formula	system	theory	remark	isotropic ³¹P hyperfine coupling constant [MHz]	³¹P anisotropic hyperfine coupling constant b (A∥ = a + 2b) [MHz]
GaP (gallium phosphide)	Ga vacancy complexed with substitutional S on the P site, charge -1, spin 1/2, about Cs symmetry, nucleus: P with 4 Ga at 2.36 to 2.41 Å, 3.98 Å from the atom with the most spin, mean of 2 alike	DD-PBE0 on HSE06 geometries	the isotropic part lacks core polarization	30.2	15.3